compound & space group & system & theory & remark & density of electronic states g(E) within roughly 0.2 eV on either side of the Fermi level [states/eV per atom] \\
\hline
(10$\bar{1}$0)-oriented Pd$_2$YSi surface & P6$_3$/mmc & 11.0 Å thick film & r2SCAN+rVV10 & doubtful & 0.523 \\